DFT results

hexagonal GeHfO₄ (space group P6₃mc) was studied in DFT-PBEsol (remark: doubtful), where its harmonic mean of the directional hole effective masses equals 3.027 m₀.